| formula | symmetry | system | functional | result |
|---|---|---|---|---|
| AuGaGeSe$_4$ | I$\bar{4}$ | - | PBE | harmonic average of the effective mass of holes over crystal directions 0.192 m_0; VRH shear modulus G 18.53 GPa; Hill-averaged Young's modulus 46.73 GPa; C$_{11}$ 47.51 GPa; C$_{12}$ 21.88 GPa |
| HfZr$_3$O$_8$ | P1 | uniaxial [001] strain of +1.5% | MACE-MPA-0+D3(BJ) (machine-learned potential) | average volume per atom 12.0 Å³ per atom |
| WTe$_2$ | - | atomically thin sheet, -0.75% in-plane biaxial strain | PBE | CBM depth below vacuum 3.52 eV |
| CsCdAs$_3$O$_6$ | R3 | - | PBE0@PBE | computed bandgap energy 4.57 eV |